rhombohedral Al3 As1 In1 Sb3 [R3m] was studied in DFT (PBEsol), where its VRH shear modulus G equals 27.15 GPa, its Young's modulus (Voigt–Reuss–Hill average) equals 69.60 GPa, its c<sub>11</sub> equals 92.54 GPa, its c<sub>12</sub> equals 35.29 GPa, its c<sub>13</sub> equals 29.83 GPa and its c<sub>33</sub> equals 104.2 GPa.
rhombohedral B2 Ga2 P3 Sb1 [R3m] was studied in hybrid DFT (HSE06), where its calculated VBM–CBM gap equals 1.24 eV.